initially bare Al(111), then modified (added H: 3.6 per nm²), recoil ejection of AlH from the surface, kick along the outward normal to the group AlH as a whole, which has 6 Al-Al bonds to the surface and whose Al lies 1.61 Å below the highest atom, 0.83 nm² cell at 0 K, one trajectory after a recoil of 3.645 eV by r2SCAN molecular dynamics → net spin moment inside the atomic spheres of the AlH at 114.55 fs 0.00 μB